Computed values

[PBE0-D3(BJ) on r²SCAN+rVV10 geometries] vitreous Al3O3N, reaction Al-N + NH3 → Al-NH2 + H-N of one molecule with one Al-N bond, for one 2.04 Å bond picked to give a low-energy transition state, where N bonded to 4 Al (at 107°, 110° and 112° to the bond) is displaced from Al bonded to 1 O and 3 N (remark: a learned potential made the glass): calculated electronic gap of the cell at k = 0 before the gas molecule enters = 5.61 eV, calculated cell bandgap at the Γ point with the molecule adjacent, prior to reaction = 5.16 eV, calculated electronic gap of the cell at k = 0 in the transition state (TS) = 5.32 eV, calculated E_g (supercell, Γ, product state) = 5.83 eV
[r²SCAN molecular dynamics] initially bare α-Al2O3(0001), then modified (O replaced by 2 Cl: 2.9 per nm²), recoil ejection of AlCl from the surface, kick along the outward normal to the group fragment of 1 Al and 1 Cl as a whole with ligands that it shared with its neighbours, which has 3 Al-O and 1 Cl-Al bonds to the surface and whose Al lies 2.31 Å below the highest atom, 1.37 nm² cell at 0 K, one trajectory after a recoil of 22.56 eV: rise of the fragment of 1 Al and 1 Cl (at 60.58 fs) = 3.52 Å, rise of the fragment of 1 Al and 1 Cl (at 72.69 fs) = 4.04 Å, rise of the fragment of 1 Al and 1 Cl (at 85.25 fs) = 4.58 Å, rise of the fragment of 1 Al and 1 Cl (at 96.45 fs) = 5.05 Å
[rev-vdW-DF2] single H adatom on clean TaC(100) (remark: the same calculation in r2SCAN+rVV10 missed its lab check on barriers): hopping barrier along the easiest diffusion direction = 0.678 eV
[r²SCAN+rVV10] α-cristobalite SiO2(101) with 4.9 single silanols per nm², reaction O-WF5* + MeOH → O-WF4(OMe)* + HF (co-reactant's ligand exchange; following O-H* + WF6 → O-WF5* + HF; the grafted W is bonded to one O of the surface), 1.63 nm² cell (remark: charges from the smooth valence density): atoms-in-molecules (Bader) charge on the reacting tungsten in the activated complex = 3.33 e, atoms-in-molecules (Bader) charge on the reacting fluorine in the activated complex = -0.72 e
[PBEsol on r²SCAN geometries] Ni3Si [Pm-3m], dissolved Mo, rich limits set by the pure elements or spontaneous vacancies, ignoring other compounds (remark: the same calculation in r2SCAN missed its lab check; this route is in doubt): activation energy for Ni-vacancy-mediated diffusion at equilibrium under Ni-rich conditions, referenced to the most stable site = 4.26 eV, Q (V_Ni mechanism, equilibrium, Si-rich, from the most stable site) = 1.79 eV
[PBE0-D3(BJ)/SMD//B3LYP-D4 with no outer waters] aqueous conversion of [Co(C3H2O4)2(H2O)2]⁻ (octahedral, singlet, ligand bound by 4 carboxyl O) to [Co(C3H2O4)2(H2O)2]⁻ (octahedral, quintet, ligand bound by 4 carboxyl O), ligand, in any protonation state: malonate (remark: not checked against measurements): standard free energy change ΔG° at 25 °C = 13.5 kJ mol⁻¹
[rev-vdW-DF2] amorphous InGaZnO4 with a surface OH density of 6.9 nm⁻², band of the bend of OH bonded to Ga and In (the 5th highest in wavenumber of 5 such; one mode per cell) at the reacting site after the step O-SiH2(NEt2)* + H2O → O-SiH2(OH)* + HNEt2 (earlier: SiH2(NEt2)2 binds at O-H and loses NEt2 as HNEt2), 1.2 nm² supercell (remark: not checked against measurements; one small patch, and a learned potential made the glass; the product may have lower forms): infrared intensity I_⊥ (per cell, field perpendicular to the surface plane) = 13 km/mol
[r²SCAN+rVV10] hydroxylated tetragonal SrTiO3(001) (SrO termination, reconstructed) with Sr-Sr bridging OH and lattice OH, after adsorbing 3.3 HCl per nm², surface unit cell of 1.21 nm² (remark: a rebuilt layer, which a real surface needn't reach): mean net atomic charge (Bader) of added Cl with 1 Sr neighbors = -0.79 e, average Cl–Sr bond length of added Cl bonded to 1 Sr = 2.894 Å